crystal  space group  system  functional  frequency below which heat is carried in 100 nm grains (50%) [cm-1]  frequency below which heat is carried in 100 nm grains (90%) [cm-1]
monoclinic CaV$_2$O$_6$  #15  at 300 kelvin  DFT-r2SCAN  117  735